MACE-MPA-0+D3(BJ) (machine-learned potential) predicts that KBaHgSb in P4/nmm has a ΔE relative to the F-43m configuration of 24.89 meV per atom. SCAN+rVV10 predicts that Ni6InGaN in P42/mmc (remark: doubtful: it includes the strain energy of another functional's geometry) has a ΔE relative to the F-43m configuration of -14.01 meV per atom. PET-MAD-S 1.6 (machine-learned potential) predicts that YScZnIn in P42/mmc has a ΔE relative to the F-43m configuration of 12.59 meV per atom. AM05 predicts that CdScPdNi in P4/nmm (remark: doubtful: it includes the strain energy of another functional's geometry) has a ΔE relative to the F-43m configuration of 25.23 meV per atom. HSEsol predicts that tetragonal NaCaIrH6 in P42/mmc (remark: doubtful: it includes the strain energy of another functional's geometry) has a ΔE relative to the F-43m configuration of 6.108 meV per atom. PET-OMat-S (machine-learned potential) predicts that tetragonal HfIrSb in P42/mmc has a ΔE relative to the F-43m configuration of 326.2 meV per atom. WC predicts that tetragonal LiNbIrAl in P-42m (remark: doubtful: it includes the strain energy of another functional's geometry) has a ΔE relative to the F-43m configuration of 128.2 meV per atom. HISS gives tetragonal TiCoNiAl in P4222 (remark: doubtful: it includes the strain energy of another functional's geometry) a ΔE relative to the F-43m configuration of 457.4 meV per atom. PBEsol predicts that MgZrIrCo in P42/mmc (remark: doubtful) has a ΔE relative to the F-43m configuration of 21.05 meV per atom. HSE06 predicts that MgScRhPt in P42/mmc (remark: doubtful: it includes the strain energy of another functional's geometry) has a ΔE relative to the F-43m configuration of -13.27 meV per atom. OFR2 predicts that cubic CaLaLiIn in P-43m (remark: doubtful: it includes the strain energy of another functional's geometry) has a ΔE relative to the F-43m configuration of 30.57 meV per atom.